Computed values

formula  space group  theory  result
Y4Mg5  I4/mmm, tetragonal  DFT (r2SCAN)  width of hyperbolic range 0.00 eV; mean interband ε2 from 800 to 2500 nm 45
Cs3Y2ThS6  C2/m, monoclinic  r2SCAN+rVV10  nearest neighbours (Y–S) 2.78 Å; nearest neighbours (Th–S) 2.81 Å; nearest neighbours (Cs–S) 3.44 Å
TlBiGeS4  P21/c, monoclinic  r2SCAN+rVV10  formation energy -0.48 eV/atom
Sr3BiTe4  I4/mmm  r2SCAN+rVV10  width of hyperbolic range 1.58 eV; mean interband ε2 from 800 to 2500 nm 0.12
C7H7N2NdO8  P-1, triclinic  r2SCAN+rVV10  elastic constant (C44) 15.9 GPa; elastic constant (C55) 20.5 GPa; elastic constant (C66) 14.8 GPa; elastic constant (C14) -1.5 GPa; elastic constant (C15) 5.4 GPa; elastic constant (C16) -11.5 GPa
SrNiGe  P213  DFT (r2SCAN)  mean Bader basin volume (Sr) 19.9 Å³; mean Bader basin volume (Ni) 19.7 Å³; mean Bader basin volume (Ge) 25.6 Å³
Rb4BaPu3O12  Im-3m, cubic  DFT (r2SCAN)  formation energy -2.60 eV/atom
terbium metaborate  Pbcn, orthorhombic  DFT (r2SCAN)  nearest neighbours (B–O) 1.33 Å; nearest neighbours (Tb–O) 2.35 Å